DFT results

NaLa2TaO6 (sodium lanthanum tantalum oxide) [R3, rhombohedral], neutral La vacancy defect (site 1 of 2), 30-atom cell
functional: DFT-PBEsol
remark: doubtful: the cell, or its vacuum, may be too small for this result
largest on-site spin moment: 0.929 Bohr magnetons

MnN4H8Cl2 [C2/m, monoclinic]
functional: HLE17
largest on-site spin moment: 4.638 Bohr magnetons

NaSrRu2O6 (sodium strontium ruthenium oxide) [Pmc21, orthorhombic], neutral Na vacancy defect, 40-atom cell
functional: DFT-HSE06
largest on-site spin moment: 1.543 Bohr magnetons

CsCl-type SmTl(110) slab, 5.5 Å film
functional: DFT-r2SCAN
largest on-site spin moment: 5.505 Bohr magnetons

CuFeBr2I2 [C2, monoclinic]
functional: DFT-r2SCAN
remark: not the ground state
largest on-site spin moment: 3.695 Bohr magnetons

Mn2Fe3Pt2Ni3 [P4mm], (110) surface, 5.5 Å film
functional: DFT-PBEsol
remark: not the ground state
largest on-site spin moment: 4.086 Bohr magnetons

α-As2Te3 [C2/m, monoclinic], Te-site Cr (site 3 of 3), 1 in 18
functional: HSE06+D3(BJ)
largest on-site spin moment: 3.557 Bohr magnetons

BaAuFeF6 (barium gold iron fluoride) [C2, monoclinic]
functional: vdW-DF-cx
largest on-site spin moment: 4.106 Bohr magnetons

Ca3CrN3 (calcium chromium nitride) [Cmcm, orthorhombic], neutral Ca vacancy defect (site 1 of 2), 28-atom cell
functional: r2SCAN+rVV10
remark: doubtful: differences from other cells or methods may come from unequal k-meshes, smearings or other settings
largest on-site spin moment: 0.705 Bohr magnetons

double perovskite Y2CoMnO6
functional: DFT-HSE06
largest on-site spin moment: 2.868 Bohr magnetons

Sc2IrBiO8 (scandium iridium bismuth oxide) [Cmmm, orthorhombic]
functional: BLYP
remark: not the ground state; doubtful: the moment doesn't fit the electron count, so bands are partly filled on this k-mesh
largest on-site spin moment: 0.989 Bohr magnetons

RbKMnF6 (rubidium potassium manganese fluoride) [F-43m, cubic], (110)-oriented surface, 5.9 Å film
functional: DFT-HSE06
largest on-site spin moment: 2.649 Bohr magnetons

tetragonal LaVO4 [I41/amd, tetragonal], vanadium-site Cu, 1 in 6
functional: DFT-r2SCAN
largest on-site spin moment: 1.156 Bohr magnetons

intermetallic Fe2RhPd [P4/mmm, tetragonal]
functional: DFT-HSE06
largest on-site spin moment: 3.701 Bohr magnetons

CaMnF6 (calcium manganese fluoride) [Fm-3m, cubic], (001)-oriented surface, 4.0 Å film
functional: DFT-HSE06
largest on-site spin moment: 2.842 Bohr magnetons

TlCrOsO6 (thallium chromium osmium oxide) [P312, trigonal], (11-20)-oriented surface, 10.2 Å film
functional: HISS
largest on-site spin moment: 1.909 Bohr magnetons